Calculated properties

BiAs₃O₆ (space group P3̄, #147)
functional: r²SCAN+rVV10
bulk modulus K: 18 GPa

CsGaAl₂Sb₂Se₂ (space group I4̄m2, #119)
functional: G₀W₀@r²SCAN (with r²SCAN's spin-orbit coupling added)
calculated direct bandgap E_g,dir (G0W0 with SOC): 1.36 eV
calculated E_g,dir − E_g (G0W0+SOC): 0.00 eV

MgZr₄O₉ (space group I4̄, #82)
functional: HSE06 hybrid DFT
calculated band gap: 5.6 eV

CoGaB (space group Cmmm, #65)
functional: r2SCAN meta-GGA
magnetic moment: 0.0 μB/atom

Sc2Zr2C2NHF (space group R3m)
functional: r2SCAN meta-GGA
density ρ: 5.10 g/cm3
cohesive energy E_c: 6.37 eV atom⁻¹
N(E_F): 0.113 per eV per atom

Al₂SnTe₄ (space group I422, #97)
functional: r²SCAN+rVV10
cell volume per atom: 31 Å³ per atom

CuOsO4 (space group I41md)
functional: r2SCAN meta-GGA
bulk modulus K: 185 GPa

MnIrSi₂ (space group Fm3̄m, #225), compare: mixture
functional: RPBE against the same mixture relaxed again
RPBE formation energy with respect to the mixture of competing phases: 98 meV atom⁻¹

(001) Rb₂ScCuP₂ surface (space group P4̄m2, #115)
functional: HSE06, as a correction to r²SCAN+rVV10
HSE06-calculated ionization energy (IE): 1.38 eV
hybrid-functional (HSE06) electron affinity at the most stable facet: -0.64 eV

FeTa2O6 (space group P42/mnm), (110) surface
functional: r²SCAN+rVV10
ionization potential (IP): 4.8 eV

Tl2Sc6Sb3Te6 (space group R-3)
functional: r2SCAN meta-GGA
modulus of elasticity in shear: 20 GPa
Young's modulus: 51 GPa

Ca₃Al₂Te₂O₁₂ (space group I4₁/acd, #142)
functional: HSE06 hybrid DFT
calculated band gap: 4.8 eV

Hf₂Te (space group P4/nmm, #129)
functional: r²SCAN+rVV10
modulus of elasticity in shear: 39 GPa
Young's modulus: 93 GPa

Ba4Sm2Cu5NbO14 (space group P4/mbm)
functional: r2SCAN meta-GGA
remark: 4f moments left out
magnetic moment: 0.0 μB/atom

(CH₄)₂(S₆) (space group P3̄, #147)
functional: r²SCAN+rVV10
formation enthalpy: -0.1 eV atom⁻¹

HgGa₂Se₂ (space group R3̄m, #166)
functional: HSE06 hybrid DFT
calculated direct gap E_g^dir: 1.70 eV